Simulation summary

Compound  Space group  Theory  Remark  Result
perovskite NNdO2Ti  -  PBE  4f moments left out  net magnetization 0.00 μB/atom
GeN2H2  I-42d  r²SCAN  -  net magnetization 0.00 μB/atom
O2TiZr5  Pmmm  r²SCAN  -  net magnetization 0.00 μB/atom
F4MnRb  P4/mbm  r2SCAN+U  -  formation energy from the elements -2.94 eV per atom